{"compound": "MnCo₅Pt₆", "space_group": "#10", "method": "r2SCAN", "average Bader volume of Mn [Å³]": 9.7, "average Bader volume of Co [Å³]": 10.2, "average Bader volume of Pt [Å³]": 17.3}
{"compound": "Re₃B", "space_group": "#63", "method": "r2SCAN", "average Bader volume of Re [Å³]": 14.0, "average Bader volume of B [Å³]": 7.4}
{"compound": "Tb2O3", "space_group": "C2/m", "method": "r2SCAN", "average Bader volume of Tb [Å³]": 13.9, "average Bader volume of O [Å³]": 14.0}
{"compound": "C₇H₁₀N₂", "space_group": "#14", "method": "r2SCAN+rVV10", "average Bader volume of C [Å³]": 10.2, "average Bader volume of H [Å³]": 5.4, "average Bader volume of N [Å³]": 15.1}
{"compound": "TiTa₂Al", "space_group": "#123", "method": "r2SCAN", "average Bader volume of Ti [Å³]": 11.4, "average Bader volume of Ta [Å³]": 20.5, "average Bader volume of Al [Å³]": 15.9}
{"compound": "Cd₂PdNpO₆", "space_group": "#12", "method": "r2SCAN+U", "average Bader volume of Cd [Å³]": 15.2, "average Bader volume of Pd [Å³]": 17.5, "average Bader volume of Np [Å³]": 14.2, "average Bader volume of O [Å³]": 12.8}
{"compound": "MgNiCuGa", "space_group": "#216", "method": "r2SCAN", "average Bader volume of Mg [Å³]": 5.1, "average Bader volume of Ni [Å³]": 16.3, "average Bader volume of Cu [Å³]": 15.5, "average Bader volume of Ga [Å³]": 15.5}
{"compound": "AgBi₄Te₇", "space_group": "#164", "method": "r2SCAN+rVV10", "average Bader volume of Ag [Å³]": 20.3, "average Bader volume of Bi [Å³]": 27.0, "average Bader volume of Te [Å³]": 38.1}